First-principles data

We ran PBEsol on the band of the bend of NH bonded to two Si (one mode per cell) at the reacting site after the step N-H* + SiMe3(NMe2) → N-SiMe3* + HNMe2 on α-cristobalite SiO2(101) with 4.9 NH2 per nm² (1.6 nm² cell) (remark: not checked against measurements; one of several forms of this termination; the product may have lower forms; rough, from few k-points) and found that its infrared intensity (per cell, summed over both in-plane directions) is 18 km/mol. We ran PBEsol on the band of the twist of NH2 bonded to two Si (mixed with the Mo-N stretch of N bonded to Mo and Si; one mode per cell) at the reacting site before the step N-MoF5* + NH3 → N-MoF4(NH2)* + HF (earlier: MoF6 binds at N-H and loses F as HF; one surface proton had also moved) on β-Si3N4(0001) with NH2 and NH coverages of 6.0 and 6.0 nm⁻² (1.5 nm² cell) (remark: not checked against measurements) and found that its infrared intensity (per cell, field normal to the surface) is 15 km/mol. We ran rev-vdW-DF2 on the band of the Hf-N stretch of N bonded to two C and Hf (mixed with the rock of CH3 bonded to C; skeletal bend at N bonded to two C and Hf; 2 modes per cell) at the reacting site after the step Hf(NEtMe)4 → Hf(NEtMe)3* + NEtMe* on pristine Si(100) in the p(2×2) asymmetric-dimer structure (1.2 nm² cell) (remark: not checked against measurements; the product may have lower forms) and found that its infrared intensity (per cell, field normal to the surface) is 4.7 km/mol. We ran rev-vdW-DF2 on the band of the O-H stretch of OH bonded to two Al (the higher in wavenumber of 2 such; 2 modes per cell) at the reacting site before the step O-H* + Hf(MeCp)2Me(OMe) → O-Hf(MeCp)2(OMe)* + CH4 on hydroxylated α-Al2O3(0001), with 15.3 bridging OH per nm² (1.4 nm² cell) (remark: not checked against measurements) and found that its infrared intensity (per cell, field normal to the surface) is 20 km/mol.